Within GGA-PBEsol, Pd₆Si [P4/mmm] is found to have a volume of 14.8 Å³/atom. CoAgAl2 [Fm-3m] (at 10 GPa) was studied in GGA-PBEsol, where its computed band gap equals 0.00 eV. Ta6NiPt [Pm-3] was studied in PET-OMat-S (machine-learned potential), where its volume equals 17.0 Å³/atom. Within r2SCAN meta-GGA, YFe₂C₆ [P6/mmm] (in the unit cell of YFe₂O₆) is found to have a magnetic moment of 0.73 μB/atom. Co₂HfZr₂S₈ [C2/m] was studied in GGA-PBEsol, where its density of states within about 0.4 eV of the Fermi level equals 0.469 states/eV per atom. Within r²SCAN+rVV10, FePt₃Ni₂ [P1̄] (ordered P1̄ structure) (remark: doubtful: it includes the strain energy of another functional's geometry) is found to have an energy relative to the C2/m order of -16.81 meV/atom. Zr4SnC2Se [P-6m2] was studied in MACE-MPA-0 (machine-learned potential), where its shear modulus (Hill average) equals 88.57 GPa, its Young's modulus (Hill average) equals 221.2 GPa, its elastic constant C11 equals 255.8 GPa, its elastic constant C12 equals 84.15 GPa, its elastic constant C13 equals 93.68 GPa and its elastic constant C33 equals 266.7 GPa. anorpiment (As₂S₃) (P = 1 GPa) was studied in rev-vdW-DF2, where its hole mass (harmonic mean over directions) equals 1.131 m_e and its median energy of the optical transitions equals 4.332 eV.